Within r²SCAN with half a core hole, an O atom (neighbours Ga at 1.84 Å (which has 4 O), Zn at 2.00 Å (4 O), In at 2.11 Å (5 O)) in InGaZnO4 (amorphous, quench rate = 270 K/ps) (sample 1, generated by quenching, no defect introduced, smeared by 1 eV, energy axis anchored to the peak position measured for ZnO) (remark: not checked against measurements; a learned potential made the glass) is found to have a peak cross-section of the O K-edge absorption (1st of 3 peaks) of 1.03 Mb, a peak cross-section of the O K-edge absorption (2nd of 3 peaks) of 1.08 Mb and a peak cross-section of the O K-edge absorption (3rd of 3 peaks) of 0.60 Mb.